DFT results

Li2PbSiTe4 (I-42m), (101) surface / r²SCAN+rVV10 / surface energy γ 0.37 J m⁻²